C15H11Cl2N3O2S in P-1, No. 2 / HSE06 / computed band gap 3.7 eV
Sc2ZnGa3 in Fmmm / r2SCAN / reflectance (450 nm) 50 % / reflectance (550 nm) 51 % / reflectance (633 nm) 53 % / reflectance (650 nm) 53 %
Ca5CrN5 in Pbcm, No. 57 / HSE06 / computed band gap 1.7 eV
Ba2SrZn2P4 in C2/m, No. 12 / r²SCAN+rVV10 / quadrupole coupling size (Sr) 32.4 MHz / highest NQR line (Sr) 5.09 MHz / field gradient Vzz (Zn) -2.53 ×10²¹ V/m² / field gradient's asymmetry (Zn) 0.35 / quadrupole coupling size (Zn) 7.46 MHz / highest NQR line (Zn) 2.19 MHz
Zn2InAl in R-3m / r2SCAN / electrons per atom (filled shells, Al 3p) 2.7 / band centre from the Fermi level (filled shells, Al 3p) -3.93 eV
Cs2PoF6 in P-3m1, No. 164 / HSE06 / computed band gap 6.0 eV
SrYb2SbBr3 in P4/mmm, No. 123 / HSE06 / computed band gap 1.7 eV
Cs2TiTeSe2 in Cmcm, No. 63 / r²SCAN+rVV10 / electron mass (along c) 0.33 m_e / electron mass (along b) 21 m_e / electron mass (along a) 29 m_e
K3Na3MnI8 in R-3m, No. 166 / r²SCAN+U+rVV10 / computed band gap 3.7 eV
Ca3Cu4Ga2 in C2/m, No. 12 / r2SCAN / states at the Fermi level per eV per atom of its element (Ca 3d) 0.45 / states at the Fermi level per eV per atom of its element (Cu 3d) 0.097 / states at the Fermi level per eV per atom of its element (Ga 4s) 0.049 / states at the Fermi level per eV per atom of its element (Ga 4p) 0.91
Zr2FeIr3Si4 in P-4m2 / r2SCAN / largest spin moment within a sphere 1.85 μB
SrEr2O4 in Pnma, No. 62 / r²SCAN shifted to the HSE06 gap / refractive index at 589 nm (along a) 1.91 / refractive index at 589 nm (along b) 1.95 / refractive index at 589 nm (along c) 1.93